SrAu2ZnSn (space group I-4m2), neutral Sn-on-Au antisite, 25-atom cell by r2SCAN-L → N(E) within ~0.4 eV of EF 0.414 states/eV per atom
ZrCoZnIn (space group F-43m), C_i×, supercell size: 32 atoms by r2SCAN+rVV10 → N(E) within ~0.4 eV of EF 0.414 states/eV per atom, DOS spin polarization near EF -36.45 %, net spin magnetisation per cell 4.267 Bohr magnetons, max. atomic spin moment ms 1.359 Bohr magnetons
PdNi3GeSi3 (space group R3), neutral Pd-on-Ni antisite, 32-atom cell by rVV10 (remark: doubtful: the average over energy may be far from the value at the Fermi level itself, and can even change the other way) → N(E) within ~0.4 eV of EF 0.399 states/eV per atom
FePtCu2 (space group I-4m2), Zn substituting for Pt, 1 in 8 by r2SCAN → N(E) within ~0.4 eV of EF 0.559 states/eV per atom, DOS spin polarization near EF -53.79 %, net spin magnetisation per cell 28.04 Bohr magnetons, max. atomic spin moment ms 3.330 Bohr magnetons
BaSrCaRuO6 (space group F-43m) by r2SCAN+D3(BJ) (remark: not the ground state) → N(E) within ~0.4 eV of EF 0.323 states/eV per atom, DOS spin polarization near EF 96.83 %, max. atomic spin moment ms 1.202 Bohr magnetons
TaSn2 (space group P3212) by LDA → N(E) within ~0.4 eV of EF 0.435 states/eV per atom
Ti4TaW13 (space group Cm), dopants on mutually distant sites by OFR2 → N(E) within ~0.4 eV of EF 0.787 states/eV per atom
Sc2CrC2 (space group C2/m), Nb substituting for Sc (4-fold site), 1 in 12 by r2SCAN → N(E) within ~0.4 eV of EF 0.540 states/eV per atom